With DFT-HSE06, we obtain for Hg3GaAsSCl4 in P6_3mc, no. 186 a calculated least direct gap of 3.93 eV.